When Pt3As2Se9 [P31m, #157] is calculated with r2SCAN+D4, the heat of formation is -0.32 eV per atom.

When L10 PtHg is calculated with DFT (PBEsol), the elastic shear modulus is 42 GPa and the modulus of elasticity is 117 GPa.